Simulation summary

Formula  Space group  System  Functional  Result
Rh6CuAl5  Cmmm, #65  -  r2SCAN  optical absorption per unit volume of a small spherical particle in water between 400 and 700 nm 16 μm²/μm³; optical absorption per unit volume of a small spherical particle in water between 700 and 1350 nm 6.0 μm²/μm³
Ca2Ni4InAs3  P-4m2, #115  -  r2SCAN  unscreened free-carrier plasma energy ħω_p 4.39 eV; minimum Drude plasma frequency over polarization directions 4.13 eV; lowest bulk plasmon energy 15.09 eV; LSPR quality factor −ε′/ε″ (λ = 633 nm) 0.36; solar absorptance αs (opaque) 44 %; visible light transmittance of a 10 nm film 44 %
MnPt3Te8  R-3m, #166  -  r2SCAN+rVV10  number of electrons in occupied 5p states per Te atom 4.2; centre of gravity of the occupied Te 5p states with respect to the Fermi energy -3.29 eV
Zr2NbPt  Ama2, #40  -  r2SCAN  imaginary dielectric function ε2 (interband only) at 0.5 eV 71; imaginary dielectric function ε2 (interband only) at 0.75 eV 53; imaginary dielectric function ε2 (interband only) at 1 eV 53; imaginary dielectric function ε2 (interband only) at 1.25 eV 55; imaginary dielectric function ε2 (interband only) at 1.5 eV 49; imaginary dielectric function ε2 (interband only) at 2 eV 29
TaVAl2  I4/mmm  -  r2SCAN  real part of the dielectric function at 633 nm -6.3; imaginary permittivity ε″ at 633 nm 17
FeCoGe4  I4/mcm, #140  -  r2SCAN  formation enthalpy 0.1 eV/atom
YSc2Fe  P4/mmm, #123  -  r2SCAN  imaginary dielectric function ε2 (interband only) at 0.5 eV 38; imaginary dielectric function ε2 (interband only) at 0.75 eV 26; imaginary dielectric function ε2 (interband only) at 1 eV 26; imaginary dielectric function ε2 (interband only) at 1.25 eV 29; imaginary dielectric function ε2 (interband only) at 1.5 eV 22; imaginary dielectric function ε2 (interband only) at 2 eV 15
C3S8  P-1  -  r2SCAN+rVV10 shifted to the HSE06 gap  static refractive index n(0) 2.35; electronic contribution to the dielectric constant 5.50; n(589 nm) 2.54; double refraction at long wavelengths 0.615; birefringence (λ = 589 nm) 0.815; direct-transition absorption onset at α = 1 × 10⁴ cm⁻¹ 2.61 eV
La2PdGa8  P4/mmm, #123  -  r2SCAN  volume per atom 21 Å^3/atom
LaZn3  R-3m, #166  -  r2SCAN  average QTAIM charge of La 1.21 e; average QTAIM charge of Zn -0.40 e
BaThSb2  R-3m, #166  121Sb Mössbauer parameters  r2SCAN+rVV10  Sb isomer shift relative to InSb 1.06 mm/s; e²qQ for Sb -0.33 mm/s; Sb-site Vzz 0.76 ×10²¹ V/m²; electric field gradient asymmetry η at the antimony nucleus 0.00
Zr4Ga3Al  Pmm2  -  r2SCAN  stiffness coefficient c44 67.4 GPa; stiffness coefficient c55 59.7 GPa; stiffness coefficient c66 134 GPa
HgP2H4  Cc, #9  -  r2SCAN  number of electrons in occupied 5d states per Hg atom 10; occupied Hg 5d band center relative to the valence band maximum -4.90 eV; number of electrons in occupied 3p states per P atom 3.4; occupied P 3p band center relative to the valence band maximum -3.30 eV; number of electrons in occupied 1s states per H atom 0.9; occupied H 1s band center relative to the valence band maximum -5.07 eV
KAgHfCl6  P-31c  -  r2SCAN+rVV10  closest Hf–Cl contact distance 2.46 Å; closest Ag–Cl contact distance 2.74 Å; closest K–Cl contact distance 3.07 Å
C4H12Cu2F4N2O4  C2/c, #15  -  r2SCAN+rVV10  stiffness coefficient c11 44.1 GPa; stiffness coefficient c12 14.7 GPa; stiffness coefficient c13 12.1 GPa; stiffness coefficient c22 63.8 GPa; stiffness coefficient c23 22.5 GPa; stiffness coefficient c33 28.7 GPa
C11H11BrN2O2  P21, #4  -  r2SCAN+rVV10  formation enthalpy -0.1 eV/atom